crystal & symmetry & method & calculated lowest direct bandgap [eV] \\
\hline
Au1 Na1 S1 & Cmcm & PBEsol & 2.121 \\